At the HSE06 ΔSCF on r²SCAN geometries level, a metal with a share of the trapped electrons at an O vacancy holding one H (charge -1; with two electrons trapped on metals) in InGaZnO4 quenched into the amorphous state at 270 K ps⁻¹ (remark: not checked against measurements; a learned potential made the glass; most sites may ionize in a larger cell; some sites include a lasting rearrangement of the glass; most sites are probably less stable than at charge +1) shows a 1-sigma scatter of the Ga 2p core-electron binding energy shift (ΔCEBE) across 4 sites where the atom concerned is gallium of 0.17 eV.